Q: What does PW6B95-D3(BJ)//ωB97X-D3(BJ) give for the gas-phase reaction Hf(MeCp)2(CH3)2 + cyclo[OSiH2OSiH2OSiH2] → Hf(OSiH2OSiH2OSiH2(cyclo[C(CH3)CHCHCHCH]))(MeCp)(CH3)2 (second reactant: a molecular model of a siloxane ring of three Si; surface modeled: silica) (remark: not checked against measurements)?
A: The reaction enthalpy at 298 K is 63.5 kJ/mol.

Q: What does ωB97M-V//ωB97X-D3(BJ) give for the vapor-phase conversion of TaHBr<sub>4</sub> and SiH<sub>4</sub> into TaH<sub>2</sub>Br<sub>3</sub> and SiH<sub>3</sub>Br by exchange of ligands (remark: not checked against measurements)?
A: The reaction enthalpy at 298 K is 53.8 kJ/mol, the Gibbs energy of reaction at 100 °C and 1 bar is 45.8 kJ/mol, the Gibbs energy of reaction at 200 °C and 1 bar is 43.3 kJ/mol, the Gibbs energy of reaction at 300 °C and 1 bar is 40.7 kJ/mol and the Gibbs energy of reaction at 400 °C and 1 bar is 38.0 kJ/mol.

Task: estimate the ωB97M-V//ωB97X-D3(BJ) result for the gas-phase protolysis Ni(CH2CHCH2)Cp + CH3C(O)OH → Ni(CH2CHCH2)(CH3C(O)O) + CpH (remark: this method missed its lab check on transition metals' reaction enthalpies).
Answer: reaction enthalpy at 298 K 23.0 kJ/mol, Gibbs energy of reaction at 100 °C and 1 bar 22.9 kJ/mol, Gibbs energy of reaction at 200 °C and 1 bar 22.9 kJ/mol, Gibbs energy of reaction at 300 °C and 1 bar 23.0 kJ/mol and Gibbs energy of reaction at 400 °C and 1 bar 23.1 kJ/mol

Q: What does PW6B95-D3(BJ)//ωB97X-D3(BJ) give for the gas-phase protolysis Pt(MeCp)(CH3)2F + HF → Pt(MeCp)(CH3)F2 + CH4 (remark: the same calculation in ωB97M-V missed its lab check on transition metals' reaction enthalpies)?
A: The reaction enthalpy at 298 K is 16.8 kJ/mol.

Q: What does r2SCAN-D4//ωB97X-D3(BJ) give for the gas-phase ligand exchange MoBr4 + Al(CH3)3 → Mo(CH3)Br3 + Al(CH3)2Br (remark: not checked against measurements)?
A: The reaction enthalpy at 298 K is -47.2 kJ/mol.

Q: What does ωB97M-V//ωB97X-D3(BJ) give for the protolytic elimination of HCl from ZrClI<sub>3</sub> + HI to form ZrI<sub>4</sub> in the gas phase (remark: this method missed its lab check on transition metals' reaction enthalpies)?
A: The reaction enthalpy at 298 K is 15.7 kJ/mol, the Gibbs energy of reaction at 100 °C and 1 bar is 22.8 kJ/mol, the Gibbs energy of reaction at 200 °C and 1 bar is 25.0 kJ/mol, the Gibbs energy of reaction at 300 °C and 1 bar is 27.2 kJ/mol and the Gibbs energy of reaction at 400 °C and 1 bar is 29.4 kJ/mol.

Task: estimate the CCSD(T)//ωB97X-D3(BJ) result for the gas-phase protonolysis CrO<sub>2</sub>Cl<sub>2</sub> + CH<sub>3</sub>CH(CH<sub>3</sub>)OH → CrO<sub>2</sub>(CH<sub>3</sub>CH(CH<sub>3</sub>)O)Cl + HCl (remark: the same calculation in ωB97M-V missed its lab check on transition metals' reaction enthalpies).
Answer: reaction enthalpy at 298 K -19.3 kJ/mol

Task: estimate the PBE0-D3(BJ)//ωB97X-D3(BJ) result for the gas-phase abstraction pathway from Nb(CH<sub>3</sub>)<sub>3</sub>Cl<sub>2</sub> + SiCl<sub>3</sub> to Nb(CH<sub>3</sub>)<sub>3</sub>Cl + SiCl<sub>4</sub> (remark: the same calculation in ωB97M-V missed its lab check on transition metals' reaction enthalpies).
Answer: reaction enthalpy at 298 K -74.4 kJ/mol

Q: What does PW6B95-D3(BJ)//ωB97X-D3(BJ) give for the reaction of gaseous SiH(N(CH3)2)3 with AlCl3 to give SiCl(N(CH3)2)3 and AlHCl2 (remark: not checked against measurements)?
A: The reaction enthalpy at 298 K is 25.2 kJ/mol.

Task: estimate the ωB97M-V//ωB97X-D3(BJ) result for the gas-phase reaction of (η5-C5H5)In with CH<sub>3</sub>CH<sub>2</sub>OH to form In(CH<sub>3</sub>CH<sub>2</sub>O) and C5H6.
Answer: reaction enthalpy at 298 K 69.0 kJ/mol, Gibbs energy of reaction at 100 °C and 1 bar 62.5 kJ/mol, Gibbs energy of reaction at 200 °C and 1 bar 61.5 kJ/mol, Gibbs energy of reaction at 300 °C and 1 bar 60.7 kJ/mol and Gibbs energy of reaction at 400 °C and 1 bar 60.1 kJ/mol

Q: What does PW6B95-D3(BJ)//ωB97X-D3(BJ) give for the gas-phase oxidative addition Rh(hfac)(CO)<sub>2</sub> + SiH<sub>2</sub>Cl<sub>2</sub> → RhH(SiHCl<sub>2</sub>)(hfac)(CO)<sub>2</sub>, hfac = 1,1,1,5,5,5-hexafluoropentane-2,4-dionate (hfac: hexafluoroacetylacetonate) (remark: the same calculation in ωB97M-V missed its lab check on transition metals' reaction enthalpies)?
A: The reaction enthalpy at 298 K is 0.5 kJ/mol.

Task: estimate the CCSD(T)//ωB97X-D3(BJ) result for the vapor-phase conversion of NbH<sub>2</sub>Cl<sub>3</sub> and SiH<sub>4</sub> into NbH<sub>3</sub>Cl<sub>2</sub> and SiH<sub>3</sub>Cl by exchange of ligands (remark: not checked against measurements).
Answer: reaction enthalpy at 298 K 42.4 kJ/mol

Task: estimate the PW6B95-D3(BJ)//ωB97X-D3(BJ) result for the vapor-phase conversion of BBr<sub>3</sub> and TiCl<sub>4</sub> into BBr<sub>2</sub>Cl and TiBrCl<sub>3</sub> by exchange of ligands (remark: not checked against measurements).
Answer: reaction enthalpy at 298 K -12.4 kJ/mol

Q: What does CCSD(T)//ωB97X-D3(BJ) give for the gas-phase ligand exchange Si(CH3)(OCH3)3 + Al(CH3)3 → Si(CH3)2(OCH3)2 + Al(CH3O)(CH3)2 (remark: not checked against measurements)?
A: The reaction enthalpy at 298 K is -29.5 kJ/mol.

Task: estimate the PW6B95-D3(BJ)//ωB97X-D3(BJ) result for the gas-phase protolysis WH2Cp2 + PH3 → WH2(PH2)Cp + CpH (remark: the same calculation in ωB97M-V missed its lab check on transition metals' reaction enthalpies).
Answer: reaction enthalpy at 298 K 241.6 kJ/mol

Q: What does r2SCAN-D4//ωB97X-D3(BJ) give for the vapor-phase ligand metathesis of WBr5 with Al(CH3)2Cl giving WBr4Cl and Al(CH3)2Br (remark: not checked against measurements; strong spin-orbit coupling is left out)?
A: The reaction enthalpy at 298 K is 0.5 kJ/mol.